BiAs5Se2Te7, sheet / DFT-r2SCAN / mean nearest-neighbour (NN) spacing 2.685 Å / thickness d from the bottommost to the topmost atom 7.505 Å / a 4.047 Å / b-axis lattice constant 21.27 Å / mean distance d$_{avg}$ of the 6 nearest atoms from the As site 2.916 Å